When Mn in the core of the Σ13 (431)[$\bar{1}$11] STGB in FCC Cu (substituting for Cu, 3.07 solute atoms per nm²) is calculated with GGA-PBEsol, the magnetic moment of the Mn solute is 3.84 μB.

We ran GGA-PBEsol on Mn_Al substitution at the Σ3 (112)[1$\bar{1}$0] STGB in CsCl-type RuAl (2.29 solute atoms per nm²) (remark: the functionals differ on the solute's moment) and found that its magnetic moment of the Mn solute is 1.83 μB.

When Mn at the Σ5 (310)[001] symmetric tilt grain boundary in bcc Mo (substituting for Mo, 3.19 solute atoms per nm²) is calculated with r²SCAN (remark: the functionals differ on the solute's moment), the magnetic moment of the Mn solute is 3.14 μB.

We ran LDA on Mn_Ni substitution at the Σ3 (112)[1$\bar{1}$0] STGB in CsCl-type NiAl (1.24 solute atoms per nm²) and found that its magnetic moment of the Mn solute is 2.08 μB.

When Mn substituting for Al at the Σ5 (210)[001] symmetric tilt grain boundary in L12 Al$_{3}$Sc (2.68 solute atoms per nm²) is calculated with GGA-PBEsol, the magnetic moment of the Mn solute is 2.51 μB.

We ran LDA on Mn at the (10-13)[1-210] symmetric tilt grain boundary in hcp Ru (substituting for Ru, 2.25 solute atoms per nm²) and found that its magnetic moment of the Mn solute is 1.91 μB.

We ran LDA on Mn at the Σ5 (210)[001] symmetric tilt grain boundary in fcc Ir (substituting for Ir, 3.03 solute atoms per nm²) and found that its magnetic moment of the Mn solute is 3.37 μB.

When the Mn_Ni substitutional defect at the (110) twin boundary of MnP-type NiSi (2.94 solute atoms per nm²) is calculated with r²SCAN (remark: the functionals differ on the solute's moment), the magnetic moment of the Mn solute is 2.14 μB.

We ran GGA-PBEsol on the θ-CuAl$_{2}$ (101)[010] symmetric tilt grain boundary with Mn replacing Al (4.34 solute atoms per nm²) (remark: a lower structure of the clean boundary exists) and found that its magnetic moment of the Mn solute is 3.45 μB.